Simulation summary

r²SCAN run on Mo₂Mn₄Ga₃C₃ (space group C2/c) finished: DOS at the Fermi level = 0.37 per eV per atom
r²SCAN run on ditungsten carbide (W₂C) (space group Pnnm) finished: unscreened free-carrier plasma energy ħω_p = 6.34 eV, smallest eigenvalue of the unscreened plasma frequency tensor = 5.40 eV, −ε′/ε″ (633 nm) = 0.23, solar absorptance of an opaque sample = 36 %, T_lum (film thickness 10 nm) = 24 %, width of the hyperbolic frequency range = 0.00 eV
r²SCAN run on NiPd₄Pt₃ (space group I4/mmm) finished: ⟨V_Bader⟩(Ni) = 10.7 Å3, ⟨V_Bader⟩(Pd) = 14.2 Å3, ⟨V_Bader⟩(Pt) = 16.5 Å3
r²SCAN run on mercury(II) hydroxide fluoride (Hg(OH)F) (space group P2₁2₁2₁) finished: effective mass of electrons = 0.57 m_0
r²SCAN run on Nb4Al2CN (space group P-3m1) finished: 4d-projected electron count per Nb site in the occupied bands = 4.0, mean energy of the filled niobium 4d states measured from the Fermi level = -3.08 eV, 3p-projected electron count per Al site in the occupied bands = 2.1, mean energy of the filled aluminum 3p states measured from the Fermi level = -3.20 eV, 2p-projected electron count per C site in the occupied bands = 3.1, mean energy of the filled carbon 2p states measured from the Fermi level = -4.74 eV
r²SCAN run on TbAuIn (space group P-62m) finished: Bader partial charge averaged over Tb sites = 1.62 e, Bader partial charge averaged over Au sites = -1.61 e, Bader partial charge averaged over In sites = -0.01 e
r²SCAN run on VFe₆Al (space group P4/mmm) finished: V-site V_zz = -0.10 ×10²¹ V/m², (V_xx − V_yy)/V_zz at the V site = 0.00, size of the V NMR quadrupolar coupling C_Q = 0.125 MHz, highest nuclear quadrupole resonance frequency of vanadium = 0.027 MHz, Al-site V_zz = 0.01 ×10²¹ V/m²
r²SCAN run on Zn5Ga2 (space group I4/mmm) finished: shortest Zn–Zn distance = 2.70 Å, shortest Ga–Ga distance = 2.78 Å
r²SCAN run on Na2TiSiS5 (space group Cmc21) finished: minimum Si–S interatomic distance = 2.04 Å, minimum Ti–S interatomic distance = 2.18 Å, minimum Na–S interatomic distance = 2.83 Å
r2SCAN+U run on MnNpBr₆ (space group R3̄) finished: size of the Br NMR quadrupolar coupling C_Q = 142 MHz, highest nuclear quadrupole resonance frequency of bromine = 72.9 MHz
r2SCAN+rVV10 run on NaCa₃Sb₂H (space group Immm) finished: 5s-projected electron count per Sb site in the occupied bands = 1.8, antimony 5s band centre (filled states only, valence band top at zero) = -8.24 eV, 5p-projected electron count per Sb site in the occupied bands = 5.0, antimony 5p band centre (filled states only, valence band top at zero) = -1.32 eV, 1s-projected electron count per H site in the occupied bands = 1.6, hydrogen 1s band centre (filled states only, valence band top at zero) = -3.96 eV
r²SCAN run on Ca₃Zn₄P₂ (space group P6̄2m) finished: shear elastic modulus = 33.6 GPa, E-modulus = 84.9 GPa, Poisson's ratio (μ) = 0.26, crystal density = 4.25 g/cm3, modulus of hydrostatic compression = 56.8 GPa, elastic anisotropy index Aᵁ = 1.9